First-principles data

trirutile LiNbO$_6$W(1 0 0) surface, slab thickness = 9.4 Å by HSE06 => VBM depth below vacuum 8.81 eV